First-principles data

Co2Cu5 (C2/m), (001) surface, 7.6 Å film | PBEsol+DMFT | highest long-lived on-site d-electron moment in the paramagnetic (PM) phase: 1.734 μ_B | maximum equal-time d-shell moment: 1.880 μ_B
Hf2NbGe2 (P4/mbm) | PBEsol+DMFT | highest long-lived on-site d-electron moment in the paramagnetic (PM) phase: 0.134 μ_B | maximum equal-time d-shell moment: 1.736 μ_B | quasi-particle mass in units of the bare band mass: 1.062
MgVN2 (R-3m) | PBEsol+DMFT | highest long-lived on-site d-electron moment in the paramagnetic (PM) phase: 0.380 μ_B | maximum equal-time d-shell moment: 1.661 μ_B | quasi-particle mass in units of the bare band mass: 1.454
Ti2SiN (R-3m) | PBEsol+DMFT | highest long-lived on-site d-electron moment in the paramagnetic (PM) phase: 0.133 μ_B | maximum equal-time d-shell moment: 1.557 μ_B | quasi-particle mass in units of the bare band mass: 1.180
MgScTiS4 (Imma), neutral Mg vacancy, 28-atom cell | PBEsol+DMFT | highest long-lived on-site d-electron moment in the paramagnetic (PM) phase: 0.430 μ_B
CaNi2P4 (Fddd) | PBEsol+DMFT | highest long-lived on-site d-electron moment in the paramagnetic (PM) phase: 0.068 μ_B | maximum equal-time d-shell moment: 0.966 μ_B | quasi-particle mass in units of the bare band mass: 1.160
MnNiSn (11-20) surface (P63/mmc), 8.6-Å-thick slab | PBEsol+DMFT | highest long-lived on-site d-electron moment in the paramagnetic (PM) phase: 3.759 μ_B | maximum equal-time d-shell moment: 3.860 μ_B
Cr5Rh (P4/mmm), Co incorporated on the Cr sublattice (13-fold site), on 1 of 20 sublattice sites | PBEsol+DMFT | highest long-lived on-site d-electron moment in the paramagnetic (PM) phase: 1.410 μ_B | maximum equal-time d-shell moment: 2.514 μ_B
Y2Co12P7 (P-6), S substituting for P (site 1 of 3), 1 in 14 | PBEsol+DMFT | highest long-lived on-site d-electron moment in the paramagnetic (PM) phase: 0.415 μ_B | maximum equal-time d-shell moment: 1.459 μ_B
CsCaMnCl6 (C2), (100) surface, 10.4 Å film | PBEsol+DMFT | highest long-lived on-site d-electron moment in the paramagnetic (PM) phase: 4.062 μ_B | maximum equal-time d-shell moment: 4.150 μ_B
TaRuPt4 (F-43m) | PBEsol+DMFT | highest long-lived on-site d-electron moment in the paramagnetic (PM) phase: 0.747 μ_B | maximum equal-time d-shell moment: 1.706 μ_B | quasi-particle mass in units of the bare band mass: 1.588
half-Heusler MgNiSb (F-43m), Ag incorporated on the Mg sublattice, on 1 of 8 sublattice sites | PBEsol+DMFT | highest long-lived on-site d-electron moment in the paramagnetic (PM) phase: 0.069 μ_B | maximum equal-time d-shell moment: 0.919 μ_B